Computed values

Calculations on NaPaP2 [R-3m, no. 166] with HSE06 yield a calculated direct band gap of 2.05 eV, a calculated E_gap with SO coupling of 1.91 eV and a calculated lowest direct bandgap including spin-orbit interaction of 1.97 eV.

With HSE06, we obtain for C16H10O5 [Pc, no. 7] a calculated direct band gap of 4.62 eV and a calculated E_gap with SO coupling of 4.29 eV.

With HSE06, we obtain for NH4LuP2O7 [P2_1/c, no. 14] a calculated direct band gap of 7.00 eV and a calculated E_gap with SO coupling of 6.90 eV.

Calculations on CsKLiCl3 [Cmcm, no. 63] with HSE06 yield a calculated direct band gap of 6.53 eV and a calculated E_gap with SO coupling of 6.50 eV.